YVW2O8 (yttrium vanadium tungsten oxide) [P2/c] by r2SCAN+U → bulk modulus 177 GPa
LiTaRuSi (lithium tantalum ruthenium silicide) [F-43m] by DFT (r2SCAN) → electron density of states mass 0.74 m_e, effective density of conduction states at 300 K 1.6e+19 per cm³, distance to the next conduction band 1.40 eV, hole mass 0.63 m_e, hole density of states mass 2.5 m_e, effective density of valence states at 300 K 1e+20 per cm³
CmIBr2 [C2/m] by r2SCAN+rVV10 → sizes of spin moments (with spin-orbit coupling, Cm) 6.57 μB
barium tellurite (BaTeO3) [P21/c] by r2SCAN+rVV10 → electron mass (at 11° from [10−1]) 2.6 m_e, electron mass (along b) 3.7 m_e, electron mass (at 23° from the normal to the bc plane) 4.4 m_e
Zr2Mn3Ir intermetallic [R-3m] by DFT (r2SCAN) → nearest neighbours (Mn–Mn) 2.57 Å, nearest neighbours (Mn–Ir) 2.61 Å, nearest neighbours (Zr–Ir) 3.01 Å
Li4MnSnW2O12 [P1] by r2SCAN+U → energy of formation -2.17 eV per atom
NaSrScF6 (sodium strontium scandium fluoride) [P-31c] by DFT (r2SCAN) → electrons per atom (filled shells, Sc 3d) 1.0, band centre from the valence band top (filled shells, Sc 3d) -1.58 eV, electrons per atom (filled shells, F 2p) 5.7, band centre from the valence band top (filled shells, F 2p) -0.87 eV
LaNiAg2 intermetallic [Cmcm] by DFT (r2SCAN) → volume 20.0 Å³ per atom